* Ag2HgGeTe2S2 (#42): r2SCAN+rVV10 density 6.20 g cm⁻³
* NH4OCN (#129): r2SCAN+rVV10 density 1.45 g cm⁻³; vs observed: density 1.34 g/cm³
* TiRhCuSn (#216): DFT (r2SCAN) (remark: elastically unstable) density 9.01 g cm⁻³
* Ag2O(SeO4) (#58): DFT (r2SCAN) density 4.58 g cm⁻³
* CH7F5N4Zr (Pnma): r2SCAN+rVV10 density 2.46 g cm⁻³
* SrAl (#59): DFT (r2SCAN) density 3.14 g cm⁻³; vs observed: SrAl (phase not stated): density 2.782 g/cm³ (X-ray density)
* SrCaPt8B2 (P6/mmm): DFT (r2SCAN) density 14.4 g cm⁻³
* Rb3Ti2Br9 (#36): r2SCAN+U+rVV10 density 4.02 g cm⁻³